First-principles data

MACE-MPA-0 (machine-learned potential) run on Au7Ag2In2 (space group Immm, orthorhombic) finished: compression modulus = 94 GPa
r2SCAN+rVV10 run on Al2B2N3P (space group R3m, rhombohedral) finished: volume = 10.0 Å³ per atom
vdW-DF-cx run on Rb2Si3Te5 (space group C2/m) (remark: doubtful: the gap is so narrow that the bands may be crossed or inverted) finished: computed band gap = 0.03 eV
GGA-PBEsol run on Ag3AlGa2S6 (space group P31c), +1.6% uniaxial strain along [11-20] finished: volume = 18.3 Å³ per atom
LDA run on Zn4NiCuGa2 (space group P4/mmm) (remark: doubtful) finished: average DOS within approximately ±0.2 eV of the Fermi level = 0.303 states/eV per atom
HSE03 run on Ca6In2O (space group Fm-3m, cubic), +2% biaxial strain in the (110) plane, other dimensions held finished: average DOS within approximately ±0.2 eV of the Fermi level = 0.928 states/eV per atom, strain energy Es = 5.802 meV/atom, average of the two in-plane principal stresses (tension taken as positive) = 1.598 GPa
HSE12s run on FeNi4Cu2 (space group C2/m, monoclinic) (remark: doubtful: it relaxed to a cell whose proportions differ from the given one's by over 8%) finished: net spin moment = 1.01 μB per atom
PET-OMAD-S (machine-learned potential) run on Ag5Al4 (space group Immm, orthorhombic), +1.2% biaxial strain in the (010) plane finished: volume = 16.3 Å³ per atom
r2SCAN+D3(BJ)-ATM run on C16H4Br4N4 (space group P-1, triclinic) (remark: doubtful) finished: average electron effective mass = 2.81 m₀
N12 run on C7H10NO5P (space group P-1) (remark: doubtful) finished: directional harmonic mean hole mass ⟨1/mh*⟩⁻¹ = 2.737 m₀
r²SCAN run on rock-salt GaAs, on the lattice of GaP finished: compression modulus = 140 GPa [experiment: unstrained GaAs (phase not stated): bulk modulus = 78.4 GPa (77.4 K)]
HSE run on PbSn2ZnTe4 (space group P4mm, tetragonal), at 4 GPa finished: average DOS within approximately ±0.2 eV of the Fermi level = 0.116 states/eV per atom
HSE run on InMnVF6 (space group P312, trigonal), -3.6% uniaxial strain along [11-20] finished: maximum site-projected spin moment = 4.643 Bohr magnetons
MACE-MPA-0 (machine-learned potential) run on Ge3Si8C (space group P3m1, trigonal) (remark: without LO-TO splitting) finished: highest optical phonon frequency at Γ = 561 cm^-1
AM05 run on Bi2Se2Te (space group I4/mmm, tetragonal) finished: average DOS within approximately ±0.2 eV of the Fermi level = 0.353 states/eV per atom
PET-OMat-S (machine-learned potential) run on Zr2IrNi3Si4 (space group P-4m2) finished: lowest zone-center optical phonon frequency (negative if imaginary) = 93.34 cm^-1